First-principles data

Crystal; Symmetry; Case; Method; Result; measured
Mg5In; Amm2; -; PET-OMAD-S (machine-learned potential); volume 22.3 Å³ per atom; -
C9H8BrNO; No. 2; -; CAM-B3LYP; theoretical band gap 7.02 eV; -
MnSn2TaO8; No. 65; -; r²SCAN; "density of states within about 0.4 eV of the Fermi level 0.119 states/eV per atom; spin polarisation near the Fermi level 100 %; largest spin moment on one atom 3.483 μB"; -
Sc2PdGa2; No. 127; -; SCAN; density of states within about 0.2 eV of the Fermi level 0.598 states/eV per atom; -
Pb2VO4; No. 139; -; optB88-vdW; formation energy -1.91 eV per atom; -
Cs2LiVI6; No. 164; uniaxially strained by +1% along [0001]; r²SCAN; "lattice constant a 8.182 Å; lattice constant c 6.995 Å; density 4.443 g/cm³; mean distance to the nearest neighbour 3.072 Å; shortest distance from Cs to its first shell of neighbours 4.092 Å; longest distance from Cs to its first shell of neighbours 4.444 Å"; -
chalcopyrite copper gallium selenide; -; +0.8% (110) biaxial strain; HSE06; "onset of strong absorption (10 per μm) 2.703 eV; reflectance at 589 nm 23.82 %; refractive index at 589 nm 2.897; extinction coefficient at 589 nm 0.157; refractive index at 193 nm 2.408; extinction coefficient at 193 nm 1.709"; unstrained CuGaSe2 (I-42d): refractive index = 2.74 (single crystal, at 2480 nm)
Nb2Sn; No. 194; -; MACE-MPA-0 (machine-learned potential); "shear modulus (Hill average) 50.88 GPa; Young's modulus (Hill average) 138.7 GPa; elastic constant C11 262.3 GPa; elastic constant C12 158.5 GPa; elastic constant C13 70.36 GPa; elastic constant C33 391.9 GPa"; -